Crystal	Symmetry	System	Functional	Remark	Result	measured
bismuthinite (Bi₂S₃)	-	+3.6% shear strain between [010] and [100]	HSE06+D3	-	calculated smallest direct gap 2.140 eV; energy relative to the unstrained cell 0.459 meV/atom; shear stress 0.157 GPa	Bi2S3 (Pnma): smallest direct gap 1.7 eV (electrodeposited film)
orthorhombic BaSi₆N₈O	Imm2	-3.6% biaxial strain in the (001) plane	r2SCAN+rVV10+SOC	-	calculated smallest direct gap 4.942 eV	-
rhombohedral ZrS₂	R-3m	-	r2SCANh	-	calculated smallest direct gap 2.473 eV	-
rhombohedral Lu₆TeS₁₂	R-3	-	DFT-HSE06	doubtful	calculated smallest direct gap 0.366 eV	-
Mg2Si2PSbAs2	C2	+1.5% biaxial strain in the (001) plane	DD-RSH-CAM	-	calculated smallest direct gap 1.625 eV	-
monoclinic Pb₄Se₂STe	Cm	+2% uniaxial strain along [001], other dimensions held	DFT-r2SCAN	-	calculated smallest direct gap 0.936 eV	-
tetragonal CdAgNaSiTe₄	I-4	-	DFT-HSE06	-	calculated smallest direct gap 1.973 eV	-
monoclinic NbTaCaO₆	Cm	-	r2SCAN+rVV10	-	calculated smallest direct gap 4.312 eV	-